## AlP (F-43m), in shear on (111) along [-1-12], other stresses relaxed
r²SCAN results
remark: past the first instability in r2SCAN
min. Al-P distance at max. stress (neighbors defined at zero strain): 2.29 Å
length of the longest original Al–P bond at the stress maximum: 2.52 Å